## gas-phase reaction ZrCpI3 → ZrCpI2 + I
a collision-limit estimate on PBE0-D3(BJ) results
remark: not checked against measurements
log10 of an upper bound on the high-pressure rate constant in s⁻¹ at 200 °C: -17.6
log10 of an upper bound on the high-pressure rate constant in s⁻¹ at 300 °C: -11.7
log10 of an upper bound on the high-pressure rate constant in s⁻¹ at 400 °C: -7.5

## an O vacancy in amorphous InGaZnO4 of low density (5.53 g/cm³), 168-atom sample no. 8, Fermi level at the conduction band minimum, against ½O2
HSE06 (relaxed in HSE06) results
remark: a learned potential made the glass; not checked against measurements
site-minimum formation energy, charge +2: 2.93 eV
site-minimum formation energy, charge 0: 2.61 eV

## the gas-phase dissociative ionization e⁻ + RuBr2(CO)4 → RuBr(CO)4 + Br⁺ + 2 e⁻
ωB97M-V//ωB97X-D3(BJ) results
remark: not checked against measurements
reaction threshold energy from thermochemistry at 0 K: 14.37 eV

## β-Si3N4(0001) with 6.0 NH2 and 6.0 NH per nm², etch step (*N)2(*NH)Si(SH) + H2O(g) → (*N)2(*NH)Si(OH) + H2S(g) (H2O replacing SH), 1.50 nm² cell
transition-state theory on HSE06-D3(BJ)//r²SCAN+rVV10 with a ωB97M-V cluster correction results
remark: r2SCAN+rVV10 missed its lab check on barriers; a higher saddle may lie on the way
log10 of the elementary-step rate per free surface site in s⁻¹ from the gas at p = 1 Torr and T = 25 °C: -23.6
log10 of the elementary-step rate per free surface site in s⁻¹ from the gas at p = 1 Torr and T = 250 °C: -12.7
log10 of the elementary-step rate per free surface site in s⁻¹ from the gas at p = 1 Torr and T = 600 °C: -6.8
log base 10 of the per-second reaction rate constant of the adsorbed species at 25 °C: -19.3
log base 10 of the per-second reaction rate constant of the adsorbed species at 250 °C: -6.1
log base 10 of the per-second reaction rate constant of the adsorbed species at 600 °C: 0.8

## gas-phase dissociative ionization e⁻ + EtCpH → EtCp⁺ + H + 2 e⁻, parent molecule: 1-ethylcyclopentadiene
r²SCAN-D4//ωB97X-D3(BJ) results
remark: a ground state's spin is unsure
reaction threshold energy from thermochemistry at 0 K: 10.96 eV

## dissociative electron attachment to gas-phase B(CF3)3 producing B(CF3)2⁻ and CF3
PBE0-D3(BJ)//ωB97X-D3(BJ) results
remark: not checked against measurements; a ground state's spin is unsure
reaction threshold energy from thermochemistry at 0 K: 1.92 eV

## a-TiO2 (4.1 OH/nm²), MoCl5 adsorbed on a full inhibitor layer of (dimethylamino)trimethylsilane (bound by SiMe3(NMe2) + H* → SiC3H9* + C2H7N; 3.4 per nm²), less one molecule per cell,, 1.46 nm² cell, gas at 10 Pa
transition-state theory on rev-vdW-DF2//r²SCAN+rVV10 results
remark: not checked against measurements; one patch of a glass that a learned potential made; with estimated vibrations
common logarithm of the fraction of sites occupied by the intact molecule at equilibrium at 400 °C, disregarding reactions: -9.6

## the gas-phase reaction GeH3(OMe) → GeH4 + HCHO
PBE0-D3(BJ) results
remark: not checked against measurements
ΔrH(298 K): 109.8 kJ/mol
ΔS(298 K, 1 bar) for the reaction: 128 J/(mol K)

## otherwise H-passivated 4H-SiC(0001) surface with bilayer-high steps, reaction SiHCl3(g) → SiCl3* + H* (dissociative adsorption; SiCl3 goes to the C atom and H to the Si atom) at an atom of a step's edge and the lower terrace's nearest (bare C and bare Si), 2.62 nm² cell
r²SCAN+rVV10 results
R(Si-C) in the transition-state geometry, new bond: 3.23 angstrom
R(H-Si) in the transition-state geometry, new bond: 2.13 angstrom
d(Si–H) at the TS (bond cleaved): 1.54 angstrom
lower bound on ν‡ (imaginary mode, absolute value): 114 cm-1

## clean Si(111)-2×2 with adatoms, band of the wag of PH2 bonded to Si (one mode per cell) at the reacting site after the step PH3(g) → PH2* + H* (at an adatom and the nearest rest atom (bare Si and bare Si)), 1.5 nm² cell
rev-vdW-DF2 results
remark: the product may have lower forms
band position (harmonic approximation): 621 cm-1

## gas-phase silylation reaction SnCl4 + Si2H6 → Sn(SiH3)Cl3 + SiH3Cl
transition-state theory with Eckart tunneling on PBE0-D3(BJ)//ωB97X-D3(BJ) results
remark: not checked against measurements
log10 of the high-pressure-limit rate constant (cm³ molecule⁻¹ s⁻¹) at 100 °C: -35.8
log10 of the high-pressure-limit rate constant (cm³ molecule⁻¹ s⁻¹) at 200 °C: -31.2
log10 of the high-pressure-limit rate constant (cm³ molecule⁻¹ s⁻¹) at 300 °C: -28.1
log10 of the high-pressure-limit rate constant (cm³ molecule⁻¹ s⁻¹) at 400 °C: -26.0

## low quartz (silicon(IV) oxide), Cu_i, in its lowest form at each charge
DFT (r2SCAN) results
remark: not checked against measurements
charge-state transition level (2+/1+) referenced to the VBM: 0.57 eV
pressure coefficient of the (+2/+1) transition level relative to the valence band maximum: 46 meV/GPa
pressure coefficient of the (+2/+1) transition level relative to the conduction band, as depth below the CBM: 48 meV/GPa